Crystal	Symmetry	Method	Result
orthorhombic GaAu4La	Cmcm, no. 63	r2SCAN	unscreened free-electron (Drude) plasma energy 4.60 eV; lowest principal unscreened plasma frequency 3.50 eV; lowest bulk plasmon energy 11.74 eV; plasmonic quality factor −ε_1/ε_2 at 633 nm 0.77; solar absorptance α_s (opaque) 33 %; luminous transmittance of a 10 nm thick film 33 %
tetragonal Ag8P	I4/mmm, no. 139	r2SCAN	Ag 4d PDOS at E_F (states/eV/Ag atom) 0.046; P 3p PDOS at E_F (states/eV/P atom) 0.74